Simulation summary

In the lab, LiSn (P2/m) shows a band gap of 0 eV (metallic, no gap). When LiSn in I4/mmm, No. 139 is calculated with DFT-r2SCAN, the theoretical band gap E_g is 0.00 eV.

We ran DFT-HSE06 on LiCu2P in P-3m1, No. 164 and found that its theoretical band gap E_g is 0.00 eV.

When LuBiMoO6 in Pca21, No. 29 is calculated with DFT-HSE06, the theoretical band gap E_g is 3.52 eV.

When Rb2LiScF6 in Fm-3m, No. 225 is calculated with DFT-HSE06, the theoretical band gap E_g is 9.39 eV.

We ran DFT-r2SCAN on Sr7W4O19 in C2, No. 5 and found that its theoretical band gap E_g is 3.27 eV.

Experimentally, TlBiS2 (R-3m) has a band gap of 0.4 eV. When TlBiS2 (thallium bismuth sulfide) in R-3m, No. 166 is calculated with G0W0 with spin-orbit coupling, the theoretical band gap E_g is 0.51 eV.

We ran DFT-HSE06 on Li(NH3)I in Cmc21 and found that its theoretical band gap E_g is 5.15 eV.

When Ra4ZrSe6 in R-3c is calculated with r²SCAN+rVV10, the theoretical band gap E_g is 1.87 eV.

When CsBiOSe in Cmc21, No. 36 is calculated with DFT-HSE06, the theoretical band gap E_g is 1.58 eV.

We ran G0W0 with spin-orbit coupling on Sr(BrO3)2 (strontium bromate) in Fdd2, No. 43 and found that its theoretical band gap E_g is 7.48 eV.

When Sr4Ni2Ge in P-3m1, No. 164 is calculated with DFT-r2SCAN, the theoretical band gap E_g is 0.00 eV.

When FePtP6 in C2/m, No. 12 is calculated with DFT-HSE06, the theoretical band gap E_g is 0.07 eV.